Relaxed structures from a DFT study of As substituting for Si at the coincidence interface of Si-terminated NiSi2(111) with N-terminated TiN(111)

They can include metastable forms and reference structures, such as a clean host or a free molecule. Learned potentials proposed many of the starting structures, and made any amorphous part.

A periodic cell (AsN48Ni36Si71Ti36), relaxed in r2SCAN with the first 45 atoms held:
192
Lattice="9.52 3.2978 0 -7.616 6.5957 0 -0.0159 -0.3525 24.9285" pbc="T T T"
Ti 0.306 1.656 19.233
Ti 2.287 3.661 19.218
Ti -0.454 4.377 19.205
Ti -3.348 4.911 19.335
Ti -6.318 5.461 19.349
Ti 3.211 0.944 19.36
Ti -2.504 2.222 19.355
Ti 8.033 2.756 19.421
Ti 5.094 3.204 19.421
Ti 4.212 5.913 19.357
Ti 1.45 6.527 19.365
Ti -1.447 7.036 19.392
N 1.895 2.041 20.399
N -0.888 2.814 20.391
N 1.159 4.834 20.39
N 4.813 1.485 20.456
N 6.697 3.858 20.46
N -1.688 5.34 20.525
N 0.177 7.631 20.457
N 0.099 0.089 20.561
N -3.789 3.319 20.61
N 3.753 4.257 20.557
N -4.71 5.871 20.609
N 3.059 7.093 20.62
Si -4.98 4.329 21.495
Si 1.004 1.163 21.707
Si -1.187 4.036 21.697
Si 2.369 4.491 21.696
Si 6.536 4.207 22.139
Si 0.58 7.601 22.135
Si -3.011 7.752 22.138
Ni -3.132 3.182 22.677
Ni -4.908 6.486 22.681
Ni 2.627 6.594 22.68
Ni 0.74 3.223 22.897
Ni 8.427 3.162 22.915
Ni 4.562 3.312 22.918
Ni -1.251 6.493 22.939
Si -1.142 2.089 23.432
Si 2.664 2.154 23.442
Si 0.696 5.419 23.445
Si 6.453 2.124 23.494
Si -3.08 5.336 23.52
Si 4.481 5.473 23.521
Si 2.723 8.744 23.526
Si -3.078 3.568 0.056
Si -4.918 6.85 0.059
Si 2.673 6.918 0.06
Si 0.77 3.576 0.18
Si 4.545 3.63 0.197
Si 8.433 3.585 0.193
Si -1.165 6.83 0.21
Ni 2.684 2.434 0.913
Ni -1.175 2.495 0.904
Ni 6.475 2.482 0.904
Ni 0.798 5.804 0.906
Ni -3.068 5.736 0.963
Ni 4.554 5.826 0.958
Ni 2.711 9.083 0.958
Si 0.756 1.394 1.67
Si -4.953 4.689 1.745
Si -1.125 4.683 1.664
Si 2.67 4.664 1.653
Si 6.462 4.69 1.67
Si -3.039 7.953 1.689
Si 0.782 7.989 1.672
Si -1.143 2.489 3.236
Si 2.683 2.467 3.245
Si 6.482 2.482 3.248
Si 0.782 5.782 3.231
Si -3.061 5.77 3.272
Si 4.584 5.811 3.263
Si 2.679 9.089 3.265
Ni 0.753 1.403 3.997
Ni -1.122 4.691 3.983
Ni 2.691 4.668 3.965
Ni 6.487 4.686 3.994
Ni -3.033 7.964 4.027
Ni 0.771 7.974 3.995
Ni -4.96 4.704 4.08
Si -3.026 3.585 4.764
Si 0.773 3.589 4.772
Si 4.607 3.59 4.777
Si 8.386 3.59 4.784
Si -4.983 6.918 4.837
Si -1.124 6.86 4.802
Si 2.665 6.863 4.79
Si 2.711 4.681 6.309
Si 0.767 7.946 6.339
Si -1.126 4.628 6.387
Si -4.992 4.736 6.392
Si 6.559 4.728 6.405
Si -3.042 7.989 6.366
Si 0.666 1.452 6.45
Ni 8.369 3.499 7.045
Ni -3.096 3.642 7.005
Ni 0.83 3.65 7.022
Ni 4.622 3.588 7.053
Ni 2.666 6.844 7.087
Ni -1.129 6.861 7.099
Ni -4.997 6.953 7.146
Si -3.065 5.837 7.819
Si 6.476 2.475 7.891
Si 2.699 2.589 7.927
Si 0.751 5.776 7.935
Si 4.582 5.762 7.859
Si 2.642 9.038 7.898
Ni -1.092 2.461 8.318
Si -2.958 3.639 9.236
Si 0.714 3.626 9.344
Si 8.363 3.549 9.388
Si 4.649 3.604 9.489
Si 2.574 6.739 9.489
Si -1.144 6.929 9.505
Si -5.083 7.15 9.534
Ni 6.516 2.473 10.146
Ni 4.674 5.751 10.131
Ni -3.082 6.015 10.055
Ni 0.49 1.55 10.214
Ni 2.706 2.774 10.217
Ni 0.607 5.723 10.219
Ni 2.575 8.936 10.176
As -4.804 4.703 10.618
Si -1.395 2.647 10.746
Si 4.599 1.567 11.2
Si -1.395 5.02 11.324
Si 0.558 7.822 11.252
Si 6.504 4.308 11.42
Si 2.308 3.767 12.217
Si 0.414 1.587 12.339
Si -6.256 5.459 12.343
Si 4.301 5.989 12.293
N 4.769 1.568 12.992
N -1.768 5.333 13.031
N 0.208 7.67 13.02
N 6.691 3.847 13.129
N 3.769 4.436 13.089
N 3.076 7.125 13.096
N 0.224 0 13.174
N 1.901 2.216 13.157
N -0.767 2.551 13.247
N 1.159 4.783 13.159
N -3.848 3.164 13.269
N -4.824 5.967 13.262
Ti -0.186 5.965 14.129
Ti -3.097 6.494 14.119
Ti 6.423 2.078 14.168
Ti -2.163 3.713 14.211
Ti 3.628 2.631 14.349
Ti -1.276 0.982 14.373
Ti 5.472 4.807 14.419
Ti 1.611 8.178 14.396
Ti 1.725 0.526 14.538
Ti 0.682 3.279 14.454
Ti -4.946 4.348 14.503
Ti 2.589 5.473 14.459
N -0.575 4.355 15.533
N -1.491 7.058 15.451
N 3.329 1.012 15.584
N 0.376 1.577 15.636
N -2.478 2.113 15.586
N 7.982 2.662 15.579
N 5.164 3.175 15.579
N 2.327 3.775 15.606
N -3.358 4.873 15.555
N 1.324 6.554 15.579
N -6.278 5.441 15.657
N 4.196 5.967 15.656
Ti -1.822 5.431 16.739
Ti 4.846 1.557 16.819
Ti 2.011 2.13 16.842
Ti -0.886 2.664 16.818
Ti 1.033 4.914 16.806
Ti -4.63 5.97 16.849
Ti 0.103 7.634 16.823
Ti 0.083 -0.076 16.871
Ti -3.74 3.208 16.851
Ti 6.72 3.752 16.854
Ti 3.895 4.334 16.862
Ti 2.943 7.106 16.882
N 0.711 3.238 17.99
N -2.141 3.811 18.036
N 1.661 0.469 18.062
N -1.249 1.039 18.079
N 6.432 2.119 18.136
N 3.611 2.62 18.079
N -4.985 4.332 18.106
N 5.469 4.853 18.113
N 2.641 5.425 18.062
N -0.208 6.02 18.055
N -3.049 6.521 18.09
N 1.652 8.193 18.113

A periodic cell (AsN48Ni36Si71Ti36), relaxed in r2SCAN with the first 45 atoms held:
192
Lattice="9.52 3.2978 0 -7.616 6.5957 0 -0.0159 -0.3525 24.9285" pbc="T T T"
Ti 0.306 1.656 19.233
Ti 2.287 3.661 19.218
Ti -0.454 4.377 19.205
Ti -3.348 4.911 19.335
Ti -6.318 5.461 19.349
Ti 3.211 0.944 19.36
Ti -2.504 2.222 19.355
Ti 8.033 2.756 19.421
Ti 5.094 3.204 19.421
Ti 4.212 5.913 19.357
Ti 1.45 6.527 19.365
Ti -1.447 7.036 19.392
N 1.895 2.041 20.399
N -0.888 2.814 20.391
N 1.159 4.834 20.39
N 4.813 1.485 20.456
N 6.697 3.858 20.46
N -1.688 5.34 20.525
N 0.177 7.631 20.457
N 0.099 0.089 20.561
N -3.789 3.319 20.61
N 3.753 4.257 20.557
N -4.71 5.871 20.609
N 3.059 7.093 20.62
Si -4.98 4.329 21.495
Si 1.004 1.163 21.707
Si -1.187 4.036 21.697
Si 2.369 4.491 21.696
Si 6.536 4.207 22.139
Si 0.58 7.601 22.135
Si -3.011 7.752 22.138
Ni -3.132 3.182 22.677
Ni -4.908 6.486 22.681
Ni 2.627 6.594 22.68
Ni 0.74 3.223 22.897
Ni 8.427 3.162 22.915
Ni 4.562 3.312 22.918
Ni -1.251 6.493 22.939
Si -1.142 2.089 23.432
Si 2.664 2.154 23.442
Si 0.696 5.419 23.445
Si 6.453 2.124 23.494
Si -3.08 5.336 23.52
Si 4.481 5.473 23.521
Si 2.723 8.744 23.526
Si -3.083 3.571 0.055
Si -4.922 6.851 0.057
Si 2.669 6.92 0.059
Si 0.763 3.578 0.178
Si 4.539 3.632 0.195
Si 8.427 3.588 0.192
Si -1.168 6.833 0.209
Ni 2.678 2.435 0.906
Ni -1.182 2.497 0.9
Ni 6.469 2.487 0.899
Ni 0.793 5.804 0.902
Ni -3.071 5.741 0.961
Ni 4.547 5.828 0.954
Ni 2.705 9.087 0.953
Si 2.665 4.665 1.649
Si 0.75 1.398 1.664
Si -4.958 4.692 1.736
Si -1.131 4.684 1.661
Si 6.454 4.694 1.667
Si -3.046 7.958 1.683
Si 0.775 7.991 1.663
Si -1.156 2.494 3.231
Si 2.672 2.471 3.237
Si 6.471 2.489 3.242
Si 0.772 5.782 3.227
Si -3.067 5.776 3.268
Si 4.573 5.816 3.258
Si 2.67 9.095 3.257
Ni 0.742 1.408 3.987
Ni -1.132 4.691 3.979
Ni 2.682 4.668 3.957
Ni 6.472 4.692 3.99
Ni -3.043 7.974 4.019
Ni 0.76 7.978 3.978
Ni -4.968 4.712 4.064
Si -3.039 3.591 4.765
Si 0.763 3.592 4.771
Si 4.596 3.596 4.781
Si 8.373 3.594 4.767
Si -4.993 6.926 4.826
Si -1.136 6.864 4.785
Si 2.657 6.866 4.77
Si 2.701 4.678 6.301
Si 0.751 7.952 6.315
Si 0.658 1.461 6.436
Si -1.141 4.623 6.387
Si -5 4.744 6.373
Si 6.543 4.74 6.402
Si -3.059 8 6.356
Ni 8.355 3.508 7.022
Ni -3.112 3.653 7.011
Ni 0.819 3.655 7.026
Ni 4.611 3.595 7.065
Ni -1.147 6.863 7.074
Ni 2.655 6.85 7.052
Ni -5.006 6.966 7.13
Si -3.089 5.845 7.823
Si 6.463 2.474 7.874
Si 2.684 2.585 7.935
Si 0.739 5.786 7.912
Si 4.573 5.773 7.86
Si 2.633 9.05 7.862
Ni -1.126 2.49 8.311
Si 0.696 3.637 9.347
Si 8.322 3.603 9.338
Si -3.012 3.679 9.267
Si 2.608 6.746 9.421
Si -1.229 6.901 9.434
Si 4.62 3.609 9.51
Si -5.11 7.124 9.543
Ni 6.479 2.457 10.132
Ni 4.66 5.786 10.139
Ni -3.16 5.961 10.068
Ni 2.583 8.963 10.128
Ni 0.46 1.556 10.202
Ni 2.682 2.761 10.223
Ni 0.576 5.734 10.189
Si -4.92 4.7 10.5
Si -1.421 2.648 10.733
Si 4.555 1.539 11.204
As 0.588 7.835 11.204
Si -1.448 5.013 11.323
Si 6.482 4.312 11.405
Si 2.304 3.779 12.216
Si 0.414 1.587 12.327
Si -6.199 5.458 12.34
Si 4.298 6.032 12.286
N 4.766 1.567 12.993
N -1.762 5.336 13.039
N 0.243 -0.015 13.142
N 6.687 3.839 13.113
N 3.768 4.455 13.072
N 3.071 7.141 13.106
N 1.9 2.217 13.152
N -0.766 2.546 13.242
N 1.156 4.787 13.164
N 0.174 7.653 13.152
N -3.845 3.175 13.267
N -4.793 5.962 13.267
Ti -3.089 6.495 14.132
Ti 6.415 2.078 14.183
Ti -2.161 3.711 14.213
Ti -0.191 5.96 14.157
Ti 3.621 2.634 14.348
Ti -1.282 0.981 14.364
Ti 5.469 4.81 14.403
Ti 1.616 8.178 14.405
Ti 1.729 0.526 14.532
Ti 0.683 3.272 14.451
Ti -4.942 4.348 14.516
Ti 2.591 5.471 14.46
N -0.574 4.349 15.541
N -1.495 7.058 15.475
N 3.328 1.013 15.587
N 0.378 1.574 15.631
N -2.477 2.109 15.581
N 7.986 2.666 15.585
N 5.161 3.181 15.58
N 2.327 3.775 15.604
N -3.355 4.873 15.562
N 1.33 6.554 15.592
N -6.272 5.443 15.659
N 4.199 5.965 15.656
Ti -1.822 5.427 16.75
Ti 4.844 1.557 16.823
Ti 2.012 2.132 16.84
Ti -0.883 2.66 16.816
Ti -3.736 3.202 16.848
Ti 1.035 4.91 16.809
Ti 0.104 7.637 16.832
Ti 0.088 -0.074 16.872
Ti 6.72 3.756 16.856
Ti 3.896 4.336 16.861
Ti -4.628 5.972 16.852
Ti 2.949 7.107 16.887
N 0.712 3.236 17.991
N -2.14 3.808 18.037
N 1.663 0.471 18.063
N -1.249 1.036 18.079
N 6.431 2.121 18.139
N 3.61 2.622 18.08
N -4.981 4.332 18.106
N 5.469 4.853 18.114
N 2.64 5.426 18.064
N -0.206 6.019 18.058
N -3.047 6.522 18.092
N 1.654 8.195 18.115

A periodic cell (AsN48Ni36Si71Ti36), relaxed in r2SCAN with the first 45 atoms held:
192
Lattice="9.52 3.2978 0 -7.616 6.5957 0 -0.0159 -0.3525 24.9285" pbc="T T T"
Ti 0.306 1.656 19.233
Ti 2.287 3.661 19.218
Ti -0.454 4.377 19.205
Ti -3.348 4.911 19.335
Ti -6.318 5.461 19.349
Ti 3.211 0.944 19.36
Ti -2.504 2.222 19.355
Ti 8.033 2.756 19.421
Ti 5.094 3.204 19.421
Ti 4.212 5.913 19.357
Ti 1.45 6.527 19.365
Ti -1.447 7.036 19.392
N 1.895 2.041 20.399
N -0.888 2.814 20.391
N 1.159 4.834 20.39
N 4.813 1.485 20.456
N 6.697 3.858 20.46
N -1.688 5.34 20.525
N 0.177 7.631 20.457
N 0.099 0.089 20.561
N -3.789 3.319 20.61
N 3.753 4.257 20.557
N -4.71 5.871 20.609
N 3.059 7.093 20.62
Si -4.98 4.329 21.495
Si 1.004 1.163 21.707
Si -1.187 4.036 21.697
Si 2.369 4.491 21.696
Si 6.536 4.207 22.139
Si 0.58 7.601 22.135
Si -3.011 7.752 22.138
Ni -3.132 3.182 22.677
Ni -4.908 6.486 22.681
Ni 2.627 6.594 22.68
Ni 0.74 3.223 22.897
Ni 8.427 3.162 22.915
Ni 4.562 3.312 22.918
Ni -1.251 6.493 22.939
Si -1.142 2.089 23.432
Si 2.664 2.154 23.442
Si 0.696 5.419 23.445
Si 6.453 2.124 23.494
Si -3.08 5.336 23.52
Si 4.481 5.473 23.521
Si 2.723 8.744 23.526
Si -3.092 3.57 0.055
Si -4.931 6.853 0.058
Si 2.661 6.92 0.059
Si 0.753 3.579 0.178
Si 4.529 3.631 0.196
Si 8.416 3.587 0.192
Si -1.181 6.832 0.209
Ni 2.666 2.437 0.908
Ni -1.193 2.496 0.9
Ni 6.458 2.485 0.902
Ni 0.781 5.806 0.901
Ni -3.084 5.738 0.963
Ni 4.538 5.827 0.957
Ni 2.694 9.086 0.954
Si 2.652 4.667 1.65
Si 0.737 1.397 1.666
Si -4.973 4.691 1.741
Si -1.142 4.684 1.66
Si 6.444 4.692 1.669
Si -3.059 7.956 1.683
Si 0.764 7.991 1.665
Si -1.174 2.493 3.231
Si 2.651 2.474 3.24
Si 6.452 2.486 3.245
Si 0.752 5.786 3.226
Si -3.091 5.774 3.27
Si 4.555 5.816 3.261
Si 2.649 9.094 3.258
Ni 0.721 1.408 3.988
Ni -1.151 4.693 3.978
Ni 2.658 4.675 3.96
Ni 6.457 4.689 3.993
Ni -3.069 7.97 4.018
Ni 0.742 7.979 3.983
Ni -4.994 4.709 4.074
Si -3.058 3.59 4.759
Si 0.741 3.592 4.768
Si 4.572 3.596 4.771
Si 8.355 3.592 4.776
Si -5.02 6.924 4.831
Si -1.158 6.865 4.784
Si 2.632 6.869 4.789
Si 2.669 4.688 6.302
Si 0.726 7.947 6.323
Si 0.623 1.462 6.439
Si -1.166 4.631 6.383
Si -5.036 4.744 6.383
Si 6.524 4.738 6.406
Si -3.092 8 6.352
Ni 8.333 3.496 7.037
Ni 4.578 3.598 7.046
Ni -3.137 3.652 6.998
Ni 0.793 3.66 7.021
Ni -1.178 6.871 7.072
Ni 2.621 6.851 7.089
Ni -5.044 6.968 7.138
Si -3.113 5.857 7.816
Si 6.426 2.481 7.873
Si 2.66 2.586 7.933
Si 0.701 5.792 7.929
Si 4.535 5.768 7.856
Si 2.609 9.042 7.899
Ni -1.136 2.47 8.289
Si -3.108 3.701 9.222
Si 0.708 3.645 9.328
Si 8.309 3.516 9.353
Si 4.566 3.617 9.467
Si 2.509 6.755 9.513
Si -1.241 6.937 9.454
Si -5.17 7.106 9.544
Ni 6.444 2.47 10.129
Ni 4.594 5.795 10.131
Ni -3.184 5.962 10.062
Ni 0.398 1.572 10.206
Ni 2.656 2.735 10.23
Ni 0.512 5.734 10.208
Ni 2.51 8.947 10.188
Si -4.953 4.714 10.503
As -1.559 2.677 10.738
Si 4.544 1.534 11.207
Si 0.496 7.817 11.243
Si -1.456 5.122 11.34
Si 6.385 4.239 11.436
Si 2.309 3.775 12.218
Si 0.434 1.587 12.342
Si -6.217 5.448 12.347
Si 4.301 6.031 12.288
N 4.764 1.562 12.996
N 0.197 7.673 13.018
N 6.69 3.845 13.125
N 3.774 4.45 13.074
N -1.769 5.339 13.051
N 3.075 7.132 13.116
N 0.245 -0.01 13.155
N 1.912 2.215 13.163
N 1.164 4.785 13.165
N -0.744 2.542 13.262
N -3.84 3.176 13.266
N -4.799 5.959 13.267
Ti -0.175 5.966 14.145
Ti -3.09 6.497 14.141
Ti 6.422 2.077 14.174
Ti -2.151 3.71 14.218
Ti 3.631 2.633 14.349
Ti -1.274 0.981 14.368
Ti 5.47 4.815 14.415
Ti 1.613 8.178 14.387
Ti 1.732 0.521 14.538
Ti 0.691 3.278 14.458
Ti -4.938 4.349 14.515
Ti 2.596 5.472 14.46
N -0.57 4.354 15.537
N -1.486 7.06 15.462
N 3.331 1.014 15.589
N 0.382 1.572 15.637
N -2.474 2.11 15.584
N 7.987 2.662 15.577
N 5.167 3.179 15.579
N 2.333 3.775 15.609
N -3.352 4.872 15.563
N 1.329 6.556 15.58
N -6.274 5.441 15.658
N 4.202 5.966 15.659
Ti -1.818 5.431 16.745
Ti 4.85 1.557 16.822
Ti 2.015 2.13 16.844
Ti -0.881 2.662 16.816
Ti 1.035 4.914 16.806
Ti 0.105 7.635 16.823
Ti 0.087 -0.078 16.87
Ti -3.735 3.204 16.852
Ti 6.724 3.752 16.852
Ti 3.899 4.333 16.862
Ti -4.627 5.97 16.854
Ti 2.946 7.105 16.88
N 0.713 3.237 17.991
N -2.138 3.81 18.037
N 1.663 0.469 18.063
N -1.247 1.038 18.078
N 6.434 2.12 18.137
N 3.613 2.621 18.081
N -4.983 4.33 18.106
N 5.471 4.852 18.113
N 2.643 5.424 18.063
N -0.205 6.021 18.057
N -3.047 6.522 18.092
N 1.654 8.193 18.113

A periodic cell (AsN48Ni36Si71Ti36), relaxed in r2SCAN with the first 45 atoms held:
192
Lattice="9.52 3.2978 0 -7.616 6.5957 0 -0.0159 -0.3525 24.9285" pbc="T T T"
Ti 0.306 1.656 19.233
Ti 2.287 3.661 19.218
Ti -0.454 4.377 19.205
Ti -3.348 4.911 19.335
Ti -6.318 5.461 19.349
Ti 3.211 0.944 19.36
Ti -2.504 2.222 19.355
Ti 8.033 2.756 19.421
Ti 5.094 3.204 19.421
Ti 4.212 5.913 19.357
Ti 1.45 6.527 19.365
Ti -1.447 7.036 19.392
N 1.895 2.041 20.399
N -0.888 2.814 20.391
N 1.159 4.834 20.39
N 4.813 1.485 20.456
N 6.697 3.858 20.46
N -1.688 5.34 20.525
N 0.177 7.631 20.457
N 0.099 0.089 20.561
N -3.789 3.319 20.61
N 3.753 4.257 20.557
N -4.71 5.871 20.609
N 3.059 7.093 20.62
Si -4.98 4.329 21.495
Si 1.004 1.163 21.707
Si -1.187 4.036 21.697
Si 2.369 4.491 21.696
Si 6.536 4.207 22.139
Si 0.58 7.601 22.135
Si -3.011 7.752 22.138
Ni -3.132 3.182 22.677
Ni -4.908 6.486 22.681
Ni 2.627 6.594 22.68
Ni 0.74 3.223 22.897
Ni 8.427 3.162 22.915
Ni 4.562 3.312 22.918
Ni -1.251 6.493 22.939
Si -1.142 2.089 23.432
Si 2.664 2.154 23.442
Si 0.696 5.419 23.445
Si 6.453 2.124 23.494
Si -3.08 5.336 23.52
Si 4.481 5.473 23.521
Si 2.723 8.744 23.526
Si -3.086 3.559 0.054
Si -4.925 6.841 0.058
Si 2.665 6.91 0.058
Si 0.762 3.566 0.178
Si 4.537 3.619 0.195
Si 8.425 3.575 0.192
Si -1.173 6.819 0.209
Ni 2.676 2.423 0.909
Ni -1.185 2.484 0.9
Ni 6.467 2.471 0.9
Ni 0.789 5.793 0.903
Ni -3.077 5.723 0.961
Ni 4.543 5.815 0.955
Ni 2.702 9.072 0.958
Si 0.746 1.384 1.666
Si -4.963 4.675 1.742
Si -1.135 4.671 1.662
Si 2.66 4.652 1.651
Si 6.451 4.679 1.664
Si -3.048 7.939 1.682
Si 0.772 7.976 1.669
Si 2.668 2.447 3.24
Si -1.16 2.47 3.23
Si 6.467 2.462 3.242
Si 0.767 5.762 3.228
Si -3.074 5.747 3.268
Si 4.566 5.792 3.258
Si 2.664 9.069 3.263
Ni 0.737 1.384 3.99
Ni 2.674 4.647 3.961
Ni -1.136 4.668 3.981
Ni 6.467 4.666 3.983
Ni -3.047 7.94 4.015
Ni 0.754 7.953 3.991
Ni -4.976 4.682 4.078
Si -3.041 3.562 4.761
Si 0.757 3.567 4.773
Si 4.588 3.564 4.765
Si 8.366 3.571 4.769
Si -1.142 6.837 4.797
Si 2.648 6.839 4.786
Si -4.999 6.897 4.824
Si 2.686 4.651 6.304
Si 0.739 7.918 6.334
Si 0.645 1.427 6.436
Si -1.146 4.598 6.384
Si -5.01 4.704 6.388
Si 6.525 4.7 6.387
Si -3.065 7.956 6.351
Ni 4.594 3.549 7.037
Ni 8.338 3.481 7.026
Ni -3.114 3.609 7.005
Ni 0.809 3.62 7.028
Ni -1.156 6.83 7.095
Ni 2.641 6.815 7.08
Ni -5.017 6.928 7.128
Si 4.562 5.722 7.849
Si -3.093 5.805 7.814
Si 2.614 9.022 7.849
Si 6.452 2.444 7.88
Si 2.675 2.548 7.93
Si 0.727 5.745 7.935
Ni -1.118 2.442 8.325
Si -2.976 3.617 9.251
Si 0.701 3.591 9.351
Si 8.301 3.555 9.366
Si 4.613 3.55 9.464
Si 2.567 6.703 9.481
Si -1.2 6.877 9.496
Si -5.111 7.077 9.526
Ni 6.482 2.431 10.138
Ni 4.668 5.694 10.121
Ni -3.154 5.939 10.056
Ni 2.506 8.922 10.086
Ni 0.463 1.512 10.218
Ni 2.685 2.716 10.223
Ni 0.579 5.694 10.219
Si -4.86 4.584 10.397
Si -1.408 2.617 10.753
Si 4.578 1.527 11.204
Si 0.484 7.774 11.241
Si -1.438 4.998 11.328
Si 6.483 4.276 11.411
As -6.119 5.389 12.146
Si 2.313 3.763 12.216
Si 4.339 5.981 12.273
Si 0.408 1.588 12.355
N 4.772 1.558 12.994
N -1.766 5.337 13.037
N 0.216 7.669 13.012
N 6.686 3.845 13.127
N 3.778 4.43 13.082
N 3.097 7.079 13.104
N 0.196 0.054 13.241
N 1.903 2.219 13.162
N -0.774 2.57 13.247
N 1.165 4.783 13.159
N -3.835 3.172 13.269
N -4.805 5.976 13.293
Ti -0.175 5.968 14.129
Ti -3.067 6.506 14.143
Ti 6.425 2.087 14.174
Ti -2.158 3.721 14.219
Ti 3.634 2.629 14.348
Ti -1.287 0.991 14.371
Ti 5.47 4.81 14.419
Ti 1.623 8.205 14.364
Ti 1.71 0.53 14.55
Ti 0.683 3.283 14.456
Ti -4.941 4.343 14.516
Ti 2.593 5.458 14.463
N -0.571 4.361 15.537
N -1.483 7.06 15.457
N 3.33 1.014 15.589
N 0.372 1.589 15.648
N -2.481 2.12 15.593
N 7.989 2.665 15.572
N 5.166 3.176 15.58
N 2.33 3.775 15.607
N -3.356 4.876 15.564
N 1.334 6.563 15.567
N -6.277 5.442 15.656
N 4.199 5.965 15.66
Ti -1.82 5.433 16.745
Ti 4.849 1.558 16.821
Ti 2.015 2.133 16.843
Ti -0.886 2.668 16.821
Ti 1.034 4.916 16.808
Ti 0.105 7.633 16.817
Ti 0.082 -0.075 16.871
Ti -3.742 3.211 16.855
Ti 6.72 3.753 16.855
Ti 3.899 4.334 16.863
Ti -4.628 5.972 16.854
Ti 2.943 7.108 16.88
N 0.712 3.238 17.991
N -2.141 3.812 18.038
N 1.661 0.47 18.063
N -1.249 1.039 18.08
N 6.434 2.12 18.136
N 3.613 2.621 18.081
N -4.986 4.333 18.108
N 5.47 4.853 18.115
N 2.642 5.425 18.062
N -0.205 6.022 18.056
N -3.048 6.523 18.092
N 1.652 8.194 18.112
